* monoclinic CeAl2PuO6 (space group C2): r²SCAN+U electron mass (along b) 5.3 m_e, electron mass (at 4° from c) 6.0 m_e, electron mass (at 4° from the normal to the bc plane) 8.2 m_e